Simulation summary

| compound | system | functional | normal kinetic energy of the S atom at 7.59 fs [eV] | normal kinetic energy of the S atom at 15.97 fs [eV] | normal kinetic energy of the S atom at 24.22 fs [eV] | normal kinetic energy of the S atom at 36.74 fs [eV] | normal kinetic energy of the S atom at 53.17 fs [eV] | normal kinetic energy of the S atom at 71.17 fs [eV] |
|---|---|---|---|---|---|---|---|---|
| rearranged form of bare monoclinic HfO2(001), then modified (O replaced by S: 2.8 per nm²) | recoil ejection of S from the surface, kick along the outward normal to the S atom, which has 2 S-Hf bonds to the surface and is outermost, 1.06 nm² cell at 0 K, one trajectory after a recoil of 8.662 eV | r²SCAN molecular dynamics | 7.73 | 5.71 | 3.92 | 2.22 | 1.40 | 0.98 |